DFT results

[HSE06 on r2SCAN geometries] amorphous In-Ga-Zn oxide (In:Ga:Zn = 2:1:1), Zn atom (bonded to 4 O at 1.95 to 2.08 Å), defect-free, quenched sample 6 (remark: such values missed their lab check; a learned potential made the glass): zinc-67 quadrupolar coupling C_Q = 48.9 MHz
[rev-vdW-DF2 with HSE06 band edges] wurtzite InN (space group P63mc), Cr on In's site, with the pure elements as reservoirs (remark: an unsure finite-size correction; not checked against measurements): defect formation energy at mid-gap = -2.40 eV, lowest-formation-energy charge state at midgap = 3 e
[harmonic transition-state theory on RPBE//rev-vdW-DF2] Al(C2H5)(ads) → Al(ads) + C2H5(ads) on Al3Sc(111) with mixed Al/Sc termination: decadic logarithm of the forward rate coefficient in s⁻¹ at 200 °C = -1.1, decadic logarithm of the forward rate coefficient in s⁻¹ at 300 °C = 1.4, decadic logarithm of the forward rate coefficient in s⁻¹ at 400 °C = 3.2, log10 k_b (s⁻¹ per site, unit coverages) at 300 °C = 7.3
[hybrid DFT (HSE06)] 4H-SiC (space group P63mc), Fe on Si's site, 4H polytype, charge +1, spin 3/2, on the hexagonal site of Si, about C3v symmetry (remark: the ground state is unsure): combined contribution of all carbon atoms to the net spin magnetisation = -0.48 electrons, combined contribution of all iron atoms to the net spin magnetisation = 3.29 electrons, combined contribution of all silicon atoms to the net spin magnetisation = 0.19 electrons
[r2SCAN molecular dynamics] (2×1)-reconstructed Si(100) surface with one H per dimer atom, of which 5.1 per nm² are then replaced with Br, recoil ejection of Br from the surface, single recoil event of 4.909 eV, outermost Br knocked outward at 0° to the surface normal, 1 Br-Si bond to the substrate, 1.18 nm² supercell at 0 K: restoring force on the bromine atom at t = 16.19 fs = 2.32 eV/Å, restoring force on the bromine atom at t = 33.79 fs = 2.23 eV/Å, restoring force on the bromine atom at t = 53.59 fs = 1.96 eV/Å, restoring force on the bromine atom at t = 79.99 fs = 1.42 eV/Å, restoring force on the bromine atom at t = 117.39 fs = 0.40 eV/Å
[HSE06 on r2SCAN+rVV10 geometries] monoclinic (P21/c) Hf0.5Zr0.5O2 with Gd on 6.25% of the cation sites, Ti on 3.12% of the cation sites and compensating vacancies on 1.56% of the O sites, stress-free, one quasi-random Zr15Hf14Gd2TiO63 cell (remark: not checked against measurements): energy difference from the polar Pca2_1 phase, E − E(Pca2_1) = -58.1 meV per formula unit
[ωB97M-V//ωB97X-D3(BJ)] gaseous SiH(OH), name: hydrido(hydroxo)silicon (remark: not checked against measurements): ionization energy without geometry relaxation = 9.06 eV, adiabatic ionization energy (AIE) = 8.71 eV, vertical electron affinity (VEA) = 0.08 eV, EA_adiab = 0.22 eV, anion vertical detachment energy = 0.29 eV
[transition-state theory on HSE06-D3(BJ)//r2SCAN+rVV10] amorphous HfO2 with 6.7 OH per nm², tetrakis(tert-butoxo)hafnium adsorbed on a full inhibitor layer of acetylacetone (enol) (bound by Hacac + OH* → C5H7O2* + H2O; 3.3 per nm²), less one molecule per cell,, 1.19 nm² cell (remark: not checked against measurements; crowded by its periodic images; one patch of a glass that a learned potential made; with estimated vibrations): activation energy for molecular desorption from the Arrhenius equation at 250 °C = 0.85 eV, decadic logarithm of the molecular desorption rate constant in s⁻¹ at 150 °C = 10.6, decadic logarithm of the molecular desorption rate constant in s⁻¹ at 250 °C = 12.6
[r2SCAN + SOC + Boltzmann transport with a constant mean free path] Pt3Bi2S2 (platinum bismuth sulfide) (space group No. 199), relaxed using the r2SCAN functional (remark: the same calculation in r2SCAN missed its lab check): 295 K ordinary Hall coeff. (low field, − for electrons, + for holes) = -7.71 ×10⁻¹⁰ m³/C
[r2SCAN+rVV10] HfO2 in the orthorhombic Pbcn structure with 3.12% Ca on the cation sublattice and 1.56% charge-compensating vacancies on the O sublattice, film constrained in plane to the (001) net of the polar phase, biaxially strained by -3%, own lowest-energy orientation, alloy modeled by one Hf31CaO63 SQS (remark: not checked against measurements): energy relative to the polar o-phase (Pca2_1) film = 21.7 meV per formula unit
[LAK on r2SCAN geometries] amorphous In-Zn oxide (In:Zn = 1:1), In atom (neighbours O at 2.08, 2.12, 2.23 and 2.41 Å; nearest metal Zn at 2.94 Å; 1.69 Å from the defect) with the most spin in its sphere at an O vacancy (charge +1; the missing O was bonded to 1 In and 3 Zn; nearest metals In at 1.7 Å, Zn at 2.2 Å, Zn at 2.4 Å, Zn at 2.9 Å and Zn at 3.3 Å) (remark: a learned potential made the glass; it may ionize in a larger cell; this form is never the stable one in HSE06): site-projected s spin magnetisation (PAW sphere) = 0.124 electrons, p component of the local spin magnetization in the PAW sphere = 0.082 electrons, d-projected spin population within the atomic PAW sphere = -0.001 electrons
[ωB97M-V//PBE0-D3(BJ) in PySCF] gas-phase reaction SiMe3(NHSiMe3) + NH3 → SiMe2(NH2)(NHSiMe3) + CH4 (remark: not checked against measurements; the barrier from the reactants' complex may be much higher): ΔH^‡ at 298 K for one step, referenced to isolated reactants = 201.7 kJ/mol
[HSE06 ΔSCF on r2SCAN+rVV10 geometries] SiO2(101) (α-cristobalite, single SiOH: 4.9 nm⁻²), N atom (in C6H20HfLaN3O2; bonded to 2 C, Hf and La) of the adsorbed product of the step La-O-H* + Hf(NMe2)4 → La-O-Hf(NMe2)3* + HNMe2 (earlier: LaCp3 binds at O-H and loses Cp as CpH, then H2O replaces the grafted group's Cp with OH, releasing CpH (twice)), θ = 0.61 nm⁻² (remark: its lab check passed, but had no case like this; the product may have lower forms): N 1s binding energy (referenced to the vacuum level of the adsorbate-free surface, calibrated to one measured line) = 403.94 eV
[scalar-relativistic MP2] isolated neutral I–W diatomic system, lowest electronic state found, head-on collision, vs. center-of-mass energy (remark: not checked against measurements; lacks spin-orbit coupling, which matters here): internuclear separation at closest approach for E = 1 eV = 2.019 angstrom, internuclear separation at closest approach for E = 3 eV = 1.940 angstrom, internuclear separation at closest approach for E = 10 eV = 1.773 angstrom, internuclear separation at closest approach for E = 30 eV = 1.554 angstrom, internuclear separation at closest approach for E = 100 eV = 1.268 angstrom
[r2SCAN+rVV10] (0001)-oriented wurtzite-phase ZnO, surface-hydroxylated to 5.6 bridging OH groups/nm², C atom (in C4H10Ga; bonded to 3 H and C; one of 2 alike) of the adsorbed product of the step O-H* + GaEt3 → O-GaEt2* + C2H6, θ = 0.92 nm⁻² (remark: the slab has an unscreened polarization field; the product may have lower forms): internuclear distance of the carbon-hydrogen bond = 1.10 angstrom, C-C bond distance = 1.53 angstrom, height z (z = 0 at the top heavy atom of the adsorbate-free surface) = 1.8 angstrom
[DFT (r2SCAN)] Hf0.5Zr0.5O2:Y (6.25 cat%) in the monoclinic P21/c phase with compensating V_O on 1.56% of sites, film constrained in plane to the (001) net of the polar phase, biaxially strained by -2%, own lowest-energy orientation, alloy modeled by one Hf15Zr15Y2O63 SQS (remark: not checked against measurements): mean static dielectric constant at fixed strain = 17.6, out-of-plane static dielectric constant (constant strain, long axis parallel to the film normal, twofold axis perpendicular to it) = 15.5, mean electronic dielectric constant = 4.64, lowest principal clamped static permittivity ε^S = 15.1, intermediate principal value of the clamped static dielectric tensor = 18.5, maximum principal value of the clamped static dielectric tensor (constant strain) = 19.2
[harmonic transition-state theory on optB88-vdW//rev-vdW-DF2] CH3CH2CH2(a) → CH3CH2CH(a) + H(a) on the Al-terminated (100) face of RuAl (remark: the same calculation in rev-vdW-DF2 missed its lab check on barriers): decadic logarithm of the forward rate coefficient in s⁻¹ at 200 °C = -6.0, decadic logarithm of the forward rate coefficient in s⁻¹ at 300 °C = -2.7, decadic logarithm of the forward rate coefficient in s⁻¹ at 400 °C = -0.4, log10 k_b (s⁻¹ per site, unit coverages) at 300 °C = 2.9
[dielectric-dependent range-separated hybrid r2SCAN] H_Se in free-standing monolayer GaSe: highest thermodynamically stable charge state = 1 e, most negative thermodynamically stable charge = -1 e
[rev-vdW-DF2] acac overlayer on the (211) face of iridium, 1.09 nm² cell, acac: acetylacetonate (remark: a forced packing, past saturation): electron work function at a surface coverage of 4.6 nm⁻² = 4.67 eV, mean Bader partial charge summed over each adsorbate, at 4.6 adsorbates per square nanometer = -0.48 e
[PBEsol ΔSCF on r2SCAN+rVV10 geometries] gaseous triisopropylgallium (Ga(iPr)3), C atom (bonded to H, 2 C and Ga; one of 3 alike), single molecule in vacuum (remark: its lab check passed, but lacked some of these elements): C 1s core ionization energy (vacuum-level reference, calibrated using one measured peak) = 289.59 eV, ΔBE(C 1s) vs. gas-phase CH4 (reference C bonded to 4 H) = -1.25 eV
[ωB97X-D3(BJ)] gaseous WS⁻, quartet, anion of: tungsten monosulfide (remark: a ground state's spin is unsure): Hirshfeld charge q(W) = -0.47 e, Hirshfeld charge q(S) = -0.53 e, Hirshfeld spin population on the W atom = 2.97, Hirshfeld spin population on the S atom = 0.03
[ωB97X-D3(BJ)] gaseous MoO(SiH3O)(SiH3)I2: dipole moment μ = 1.96 D
[r2SCAN + a Boltzmann size-effect model] D019 MoRh3 (space group P63/mmc), (10-11) top surface, current in that plane and perpendicular to [-12-10], single crystal with fully diffuse surfaces (remark: not checked against measurements; its bulk resistivity comes from a calculation that missed its lab check): line resistivity at 295 K (5 nm CD, aspect ratio 1) = 41.2 μΩ-cm, line resistivity at 295 K (10 nm CD, aspect ratio 1) = 30.3 μΩ-cm, line resistivity at 295 K (20 nm CD, aspect ratio 1) = 24.8 μΩ-cm
[ωB97X-D3(BJ)] gaseous Mo(OAc)3⁺, triplet, cation of: tris(acetato)molybdenum: zero-point energy correction = 4.231 eV
[DFT (r2SCAN)] P at the Σ3 (112)[1-10] symmetric tilt grain boundary (coherent twin) in bcc Mo, substituting for Mo, 2.74 solute atoms per nm²: minimum P-Mo distance = 2.55 angstrom, Bader charge on the phosphorus solute = -1.05 e, expansion normal to the boundary relative to the clean boundary = -0.10 angstrom
[DFT (r2SCAN)] beta-Si3N4 (space group P63/m), B on Si's site next to Ge on Si's site, charge -1, atom: N with 1 B at 1.58 Å, 1 Si at 1.71 Å and 1 Ge at 1.81 Å, 1.6 Å from the defect: ground-state q_Bader(N) = -2.02 e, Bader charge difference Δq of N (defective minus pristine crystal) = 0.31 e
[transition-state theory on optB88-vdW//r2SCAN+rVV10] clean (0001) facet of Ru, reaction Ru(EtCp)2 → C14H17Ru* + H* (by C-H scission; Ru(EtCp)2 = bis(ethylcyclopentadienyl)ruthenium) at a full inhibitor layer of bis(dimethylamino)dimethylsilane (bound by SiMe2(NMe2)2 → SiC6H17N2* + ½ H2; 1.9 per nm²), less one molecule per cell,, 1.57 nm² supercell, gas pressure 10 Pa (remark: not checked against measurements; an unconfirmed saddle; assumes that the H is carried off; with estimated vibrations): log10 of the net rate per site in s⁻¹ at 150 °C, ignoring competing reactions = 4.2, log10 of the net rate per site in s⁻¹ at 250 °C, ignoring competing reactions = 4.1, log10 of the net rate per site in s⁻¹ at 350 °C, ignoring competing reactions = 4.1
[LAK on r2SCAN geometries] Ga2O3 in the amorphous phase, Ga atom (with a share of the trapped electrons; neighbours O at 1.84, 1.89 and 1.94 Å; nearest metal Ga at 2.46 Å; 1.8 Å from the defect) at an O vacancy holding one H (charge -1; as H on metal; the missing O was bonded to 3 Ga; nearest metals Ga at 1.3 Å, Ga at 1.8 Å, Ga at 2.5 Å, Ga at 3.0 Å and Ga at 3.1 Å) (remark: such values missed their lab check; a learned potential made the glass; metals trap two of the electrons, and in HSE06 such forms are almost never as stable as charge +1): ⁷¹Ga quadrupole coupling constant (C_Q) = -32.8 MHz, asymmetry parameter of the nuclear quadrupole interaction = 0.17
[CCSD(T)//PBE0-D3(BJ)] gas-phase reaction BH2(NEt2) → BH2(NHEt) + C2H4 (remark: not checked against measurements): molar enthalpy of reaction, Δ_rH_m, at 298 K = 76.3 kJ/mol
[LC-ωPBE-D3(BJ)/SMD//B3LYP-D4 with no outer waters] aqueous conversion of [ZnF2(H2O)4] (octahedral, singlet) to [ZnF2(H2O)2] (tetrahedral, singlet), mass-balanced with liquid-phase water (remark: not checked against measurements): ΔG° at 25 °C = -18.3 kJ/mol
[DFT (r2SCAN)] Cu (space group No. 225), freestanding 0.62-nm-thick (111)-oriented thin film, 3 layers of atoms, upper face decorated with ordered oxygen adatoms at an areal density of 9 nm⁻² (remark: not checked against measurements; magnetic here, unlike the bulk, perhaps spuriously): [E(slab + n O) − E(slab) − (n/2) E(O2)]/n without ZPE = -1.12 eV
[ωB97X-D3(BJ)] transition state of the gas-phase ligand exchange Co(acac)2 + BH3 → CoH(acac) + BH2OC(CH3)(CHC(CH3)(O)), quartet path, step 1 of 2; acac: acetylacetonate: scissile Co–O bond distance = 2.01 angstrom, MBO of the Co–O bond that breaks in the reaction = 0.63, scissile B–H bond distance = 1.25 angstrom, MBO of the B–H bond that breaks in the reaction = 0.80, Co–H distance (bond formed in the reaction) = 2.01 angstrom, MBO(Co–H) for the bond formed during the reaction = 0.21